r²SCAN-L gives hexagonal MoTe8Ti2W [P-6m2] a mean density of states in a window of roughly ±0.4 eV centred on EF of 0.384 states/eV per atom. DFT-PBEsol gives molybdenum at the tantalum position in tetragonal Nb2O6SrTa2 [P4/mmm] (1 in every 6 substituted) (remark: doubtful: it relaxed to a cell whose proportions differ from the given one's by over 8%) a mean density of states in a window of roughly ±0.4 eV centred on EF of 0.261 states/eV per atom, a spin polarisation in the vicinity of the Fermi level of -0.88 %, a total spin magnetic moment of the cell of 0.603 μ_B and a largest local magnetic moment (spin contribution) of 0.331 μ_B. hybrid DFT (HSE06) gives orthorhombic B4Lu2Rh5 [Fmmm] a mean density of states in a window of roughly ±0.4 eV centred on EF of 0.231 states/eV per atom. HSE12s gives Y3PtIn5 [P31m] a mean density of states in a window of roughly ±0.4 eV centred on EF of 0.245 states/eV per atom. hybrid DFT (HSE06) predicts that arsenic at the germanium position in α-ThSi2-type lanthanum digermanide (1 in every 20 substituted) has a mean density of states in a window of roughly ±0.4 eV centred on EF of 0.362 states/eV per atom. DFT (LDA) gives triclinic ordered Ta0.5Nb0.5W2 [P-1] a mean density of states in a window of roughly ±0.4 eV centred on EF of 0.432 states/eV per atom. DFT (r2SCAN) predicts that a neutral H interstitial in ScCoZn [P31m] (27-atom cell) has a mean density of states in a window of roughly ±0.4 eV centred on EF of 0.719 states/eV per atom. DFT-PBEsol predicts that TaV3Pt12 [Fmm2] has a mean density of states in a window of roughly ±0.4 eV centred on EF of 0.821 states/eV per atom and an energy of mixing ΔE_mix (reference states: VPt3 and TaPt3, both in space group Pmmn) of 4.856 meV/atom. MS-B86bl predicts that rhombohedral CoTa2V3 [R-3m] has a mean density of states in a window of roughly ±0.4 eV centred on EF of 1.068 states/eV per atom. DFT (r2SCAN) gives a neutral vacant zirconium site in a sheet of S6TaZr2 (27-atom supercell) (remark: doubtful) a mean density of states in a window of roughly ±0.4 eV centred on EF of 0.369 states/eV per atom. DFT-PBEsol gives a neutral scandium-on-titanium antisite in trigonal Ba3O9ScTi2 [P-3m1] (30-atom supercell) a mean density of states in a window of roughly ±0.4 eV centred on EF of 0.633 states/eV per atom and a largest local magnetic moment (spin contribution) of 0.219 μ_B. HSE12s gives germanium at the silicon position in tetragonal Pd5SiSn [P4/mmm] (1 in every 4 substituted) a mean density of states in a window of roughly ±0.4 eV centred on EF of 0.171 states/eV per atom. DFT-PBEsol gives Hf2ZrRu9C3 [P-3m1] a mean density of states in a window of roughly ±0.4 eV centred on EF of 0.328 states/eV per atom and an energy of mixing ΔE_mix (reference states: HfRu3C and ZrRu3C, both in space group Pm-3m) of 0.140 meV/atom. DFT-PBEsol predicts that a neutral vacant tellurium site (site 3 of 5) in tetragonal AsLa4Te7 [P-4m2] (24-atom supercell) (remark: doubtful) has a mean density of states in a window of roughly ±0.4 eV centred on EF of 0.179 states/eV per atom. DFT-PBEsol gives carbon at the boron position in orthorhombic BPt3 [P222_1] (1 in every 8 substituted) a mean density of states in a window of roughly ±0.4 eV centred on EF of 0.457 states/eV per atom. r²SCAN+SOC predicts that monoclinic Cu3In4Ni5 [P2/m] has a mean density of states in a window of roughly ±0.4 eV centred on EF of 0.504 states/eV per atom.